Simulation summary

When FrBiBr6 [R-3] is calculated with r2SCAN, the mean atomic volume is 37.4 Å3/atom.
When NbTi2Ru [P4/mmm] is calculated with PET-OMat-S (machine-learned potential), the mean atomic volume is 16.1 Å3/atom.